DFT results

formula	space group	system	theory	strain normal to the (0001) plane [%]
19H-SiC	P3m1	-1.2% biaxial strain in the (0001) plane	PBE	0.234
4H-germanium	-	+2% biaxial strain in the (0001) plane	PBEsol	-0.764
rhombohedral Br3 Cl3 Cs2 Pb2	R-3m	+2% biaxial strain in the (0001) plane	PBEsol	-2.708
WMoCo6	P-6m2	+1% biaxial strain in the (0001) plane	PBEsol	-0.595
trigonal Hf1 N6 Ti2 W3	P3m1	-2% biaxial strain in the (0001) plane	r2SCAN	1.121
3R-MoSSe	R3m	-3% biaxial strain in the (0001) plane	PBE+D3(BJ)	1.747
rhombohedral Co4 Fe2 Pb1 Si1	R-3m	+1% biaxial strain in the (0001) plane	PBE	-1.222
Be2YNbSi2	P-3m1	+1% biaxial strain in the (0001) plane	PBEsol	-0.689
trigonal Au1 Ga1 Te2	P3m1	-1% biaxial strain in the (0001) plane	LDA	0.877
rhombohedral Al5 Ir1	R-3c	-0.8% biaxial strain in the (0001) plane	PBEsol	0.857
rhombohedral carbon	R-3m	-3% biaxial strain in the (0001) plane	rev-vdW-DF2	-0.805
1T-tantalum diselenide	-	+2% biaxial strain in the (0001) plane	rev-vdW-DF2	-1.180
hexagonal Al1 Ga1 O6 Sc2	P-6m2	-3% biaxial strain in the (0001) plane	LDA	2.882
YNb3C3	P-6m2	+1.5% biaxial strain in the (0001) plane	PBE	-2.165
rhombohedral B2 O6 Sc1 Y1	R-3	+1% biaxial strain in the (0001) plane	PBE	-1.133
hexagonal Ag1 K5 S3	P-62m	+1% biaxial strain in the (0001) plane	PBE	-0.020